formula & space group & method & result \\
\hline
Na$_2$TlBiI$_6$ & R3, No. 146 & r²SCAN+rVV10 & distance between the nearest bismuth and iodine atoms 3.08 Å; distance between the nearest sodium and iodine atoms 3.15 Å; distance between the nearest thallium and iodine atoms 3.38 Å \\
ErCu2In & Fm-3m & r²SCAN & enthalpy of formation -0.39 eV atom⁻¹ \\
HfTi$_4$Nb & P2$_1$/m, No. 11 & r²SCAN & enthalpy of formation 0.07 eV atom⁻¹ \\
Rb$_3$LaY$_2$Te$_6$ & C2/m, No. 12 & r²SCAN+rVV10 & bandgap pressure coefficient α$_P$ -75.7 meV/GPa; calculated band-gap deformation potential dE_g/d ln V 2.31 eV; calculated a$_V$ (lowest direct gap) 0.98 eV; bulk modulus (K) 30.5 GPa \\